DFT results

Within RPBE, indium antimonide (InSb) in F-43m (stretched along [111], otherwise unconstrained) (remark: not checked against measurements) is found to have an engineering strain corresponding to the ideal tensile strength of 15 %.
Al2O3 in R-3c (corundum-type structure, in tension along [10-10], other stresses relaxed) was studied in PBEsol (remark: not checked against measurements), where its engineering strain corresponding to the ideal tensile strength equals 11.5 %.
Within RPBE, Ru in P63/mmc (in tension along [0001], other stresses relaxed) (remark: not checked against measurements; in r2SCAN an instability sets in before the peak) is found to have an engineering strain corresponding to the ideal tensile strength of 17.5 %.
Within RPBE, SiC in F-43m (in tension along [111], other stresses relaxed) (remark: not checked against measurements) is found to have an engineering strain corresponding to the ideal tensile strength of 15 %.
Within PBEsol, indium (In) in I4/mmm (body-centred tetragonal structure, in tension along [100], other stresses relaxed) (remark: not checked against measurements; in r2SCAN the structure is unstable, or nearly so, even before it's strained; so low a stress is rough, and there may be a later peak; the structure may change to another form before the highest stress; the functionals may not fail in the same way; earlier instabilities weren't tested; the crystal gives way abruptly) is found to have an engineering strain corresponding to the ideal tensile strength of 2.1 %.
Within RPBE, gallium arsenide (GaAs) in F-43m (stretched along [100], otherwise unconstrained) (remark: not checked against measurements) is found to have an engineering strain corresponding to the ideal tensile strength of 30 %.
titanium disilicide (TiSi2) in Fddd (C54 phase, b < a < c, uniaxial tension along [101], all other stress components relaxed) was studied in RPBE (remark: not checked against measurements), where its engineering strain corresponding to the ideal tensile strength equals 15 %.
aluminum (Al) in Fm-3m (stretched along [221], otherwise unconstrained) was studied in RPBE (remark: not checked against measurements), where its engineering strain corresponding to the ideal tensile strength equals 12.5 %.